First-principles data

[TPSS] SnTiSr2O6 (space group P4/mbm, tetragonal): computed band gap = 2.1 eV
[DFT-HSE06] GaBi2ScO6 (space group R-3, rhombohedral): computed band gap = 3.9 eV